Calculated properties

## Co(tmeda)Cl2 adsorbed on Co/Si-terminated CoSi(100) precovered with 10.2 H per nm², 1.56 nm² cell, tmeda: tetramethylethylenediamine
rev-vdW-DF2 results
smallest bond length between Co of the adsorbate and Si of the surface: 2.20 angstrom
shortest adsorbate-surface Co-Co bond length: 2.60 angstrom
smallest bond length between N of the adsorbate and Co of the surface: 2.29 angstrom
smallest bond length between Cl of the adsorbate and Co of the surface: 2.23 angstrom
longest C-N bond length in the adsorbate: 1.49 angstrom
C–C bond distance in the adsorbate: 1.52 angstrom